Simulation summary

Q: What does rev-vdW-DF2 give for the reaction Ir(acac)3* → Ir(CH3C(O)CC(CH3)O)(acac)2* + H* on Ir(111) precovered with 7.4 Si per nm² (1.61 nm² cell, acac: acetylacetonate)?
A: The d(C–H) at the transition state for the bond being cleaved is 1.66 Å, the TS imaginary mode frequency with a frozen slab (absolute value) is 1055 1/cm, the total net Bader charge of the adsorbed species in the TS geometry is -1.77 e and the zero-point energy contribution to the forward activation barrier is -0.18 eV.

Q: What does rev-vdW-DF2 give for the reaction Mo(PhEt)2* → Mo(cyclo[C(CHCH3)CHCHCHCHCH])(PhEt)* + H* on Mo(110) precovered with 1.1 PhEt per nm² (1.75 nm² cell, PhEt: ethylbenzene)?
A: The d(C–H) at the transition state for the bond being cleaved is 1.46 Å, the TS imaginary mode frequency with a frozen slab (absolute value) is 880 1/cm, the total net Bader charge of the adsorbed species in the TS geometry is -0.98 e and the zero-point energy contribution to the forward activation barrier is -0.14 eV.

Q: What does rev-vdW-DF2 give for the reaction cyclo[CCHCHCHCHCH]* → cyclo[CCCHCHCHCH]* + H* on Ru(10-11)?
A: The d(C–H) at the transition state for the bond being cleaved is 1.63 Å, the TS imaginary mode frequency with a frozen slab (absolute value) is 858 1/cm, the total net Bader charge of the adsorbed species in the TS geometry is -0.76 e and the zero-point energy contribution to the forward activation barrier is -0.13 eV.

Q: What does rev-vdW-DF2 give for the reaction CHC* → C2* + H* on Si-terminated ZrSi2(021) (axes c < a < b)?
A: The d(C–H) at the transition state for the bond being cleaved is 1.63 Å, the TS imaginary mode frequency with a frozen slab (absolute value) is 1131 1/cm, the total net Bader charge of the adsorbed species in the TS geometry is -2.38 e and the zero-point energy contribution to the forward activation barrier is -0.15 eV.

Q: What does rev-vdW-DF2 give for the reaction Rh(C2H4)2(Cp)* + O* → Rh(cyclo[CCHCHCHCH])(C2H4)2* + OH* on Rh(111) precovered with 10.2 O per nm² (1.57 nm² cell)?
A: The d(C–H) at the transition state for the bond being cleaved is 1.35 Å, the r(H···O) of the newly forming bond in the transition structure is 1.33 Å, the TS imaginary mode frequency with a frozen slab (absolute value) is 1227 1/cm, the total net Bader charge of the adsorbed species in the TS geometry is -0.11 e and the zero-point energy contribution to the forward activation barrier is -0.18 eV.

Task: estimate the rev-vdW-DF2 result for the reaction HCN* → CN* + H* on Co(0001).
Answer: d(C–H) at the transition state for the bond being cleaved 1.60 Å, TS imaginary mode frequency with a frozen slab (absolute value) 850 1/cm, total net Bader charge of the adsorbed species in the TS geometry -0.87 e and zero-point energy contribution to the forward activation barrier -0.15 eV

Task: estimate the rev-vdW-DF2 result for the reaction CHOH* → COH* + H* on Ni/Si-terminated NiSi(010) (axes b < a < c).
Answer: d(C–H) at the transition state for the bond being cleaved 1.74 Å, TS imaginary mode frequency with a frozen slab (absolute value) 886 1/cm, total net Bader charge of the adsorbed species in the TS geometry -1.35 e and zero-point energy contribution to the forward activation barrier -0.16 eV

Task: estimate the rev-vdW-DF2 result for dissociation of adsorbed CHC into adsorbed C2 and an adsorbed H atom on Al-terminated γ-TiAl(110).
Answer: d(C–H) at the transition state for the bond being cleaved 1.41 Å, TS imaginary mode frequency with a frozen slab (absolute value) 731 1/cm, total net Bader charge of the adsorbed species in the TS geometry -2.47 e and zero-point energy contribution to the forward activation barrier -0.15 eV

Task: estimate the rev-vdW-DF2 result for the loss of one H atom from adsorbed CH₃CHCHC to the Ni(111) surface, leaving CH₃CCHC* and H*.
Answer: d(C–H) at the transition state for the bond being cleaved 1.64 Å, TS imaginary mode frequency with a frozen slab (absolute value) 920 1/cm, total net Bader charge of the adsorbed species in the TS geometry -0.61 e and zero-point energy contribution to the forward activation barrier -0.15 eV

Q: What does rev-vdW-DF2 give for CH₂_ads → CH_ads + H_ads on silicon-terminated NiSi₂(111)?
A: The d(C–H) at the transition state for the bond being cleaved is 1.63 Å, the TS imaginary mode frequency with a frozen slab (absolute value) is 795 1/cm, the total net Bader charge of the adsorbed species in the TS geometry is -1.57 e and the zero-point energy contribution to the forward activation barrier is -0.18 eV.

Task: estimate the rev-vdW-DF2 result for CH₃CC* dissociation to CH₂CC* + H* on the IrAl(110) surface exposing both Al and Ir.
Answer: d(C–H) at the transition state for the bond being cleaved 1.64 Å, TS imaginary mode frequency with a frozen slab (absolute value) 816 1/cm, total net Bader charge of the adsorbed species in the TS geometry -0.86 e and zero-point energy contribution to the forward activation barrier -0.20 eV

Task: estimate the rev-vdW-DF2 result for CH₂CHCHC* dissociation to CHCHCHC* + H* on the NiAl(110) surface exposing both Al and Ni.
Answer: d(C–H) at the transition state for the bond being cleaved 1.63 Å, TS imaginary mode frequency with a frozen slab (absolute value) 805 1/cm, total net Bader charge of the adsorbed species in the TS geometry -2.13 e and zero-point energy contribution to the forward activation barrier -0.16 eV